Calculated properties

| crystal | space group | case | theory | result | measured |
|---|---|---|---|---|---|
| TiNb2C3 | Immm | - | DFT (r2SCAN) | energy of formation -0.78 eV/atom | - |
| GeAs | R3m | - | DFT (r2SCAN) | density 4.84 g/cm³; energy above competing phases 17 meV/atom; cohesive energy 3.42 eV/atom | GeAs (tetragonal high-pressure phase (distorted NaCl), quenched, I4mm): density = 6.1 g/cm³ (X-ray density) |
| Na3Fe(CO3)(PO4) | P21/m | - | r²SCAN+U | largest atomic moment 3.46 μB; magnetisation 0.00 T; lead of parallel spins over the best other order -3 meV per magnetic atom | - |
| BaBS3 | P21/c | - | DFT (r2SCAN) | net moment 0.00 μB/atom | - |
| MnFe2Co | I4/mmm | - | DFT (r2SCAN) | calculated band gap 0.00 eV | - |
| Ca2V3O8 | C2/m | - | r²SCAN+U+rVV10 | density 3.87 g/cm³; energy above competing phases 26 meV/atom | - |
| rhombohedral BiAlO3 | R3c | - | G0W0@r²SCAN, before the exciton | calculated band gap by G0W0, before the exciton 4.41 eV | - |
| Y12Ni6Pb (110) surface | Im-3 | alternative termination, non-spin-polarized | DFT-PBEsol | surface energy 1.21 J/m2 | - |
| Na2ZrTeO6 | P21/c | - | r²SCAN+rVV10 | volume 11.8 Å³/atom | - |
| K4Hf5O12 | P-3m1 | - | DFT (r2SCAN) | volume 14.3 Å³/atom | - |
| β-Ga2Se3 | Cc | - | HSEsol | calculated band gap 2.10 eV | band gap = 2.04 eV (β, 77 K, indirect, electroabsorption) |
| matlockite-type BaBrF | - | - | DFT (r2SCAN) | density 5.13 g/cm³; energy above competing phases -66 meV/atom; cohesive energy 4.86 eV/atom | density = 4.96 g/cm³ (291 K) |